Simulation summary

Rb2GeS3 (C2/m, monoclinic) by r2SCAN+rVV10 => net magnetic moment μ 0.00 μB per atom
Li2BaSnS4 (I-42m, tetragonal) by r2SCAN+rVV10 => net magnetic moment μ 0.00 μB per atom
Ba12Sr5RhU6O36 (P-1, triclinic) by HSE => net magnetic moment μ 0.02 μB per atom
Mg2VO3 (Immm) by r2SCAN+U => net magnetic moment μ 0.00 μB per atom